HgZnSn2Bi4 in #82; HSE06; volume per atom: 37 Å³ per atom
GeSi5C6 in Pmm2, on the lattice of SnSi5C6; r2SCAN; mean nearest-neighbour (NN) spacing: 1.923 angstrom; mean Ge-site bond distance (CN = 4): 1.996 angstrom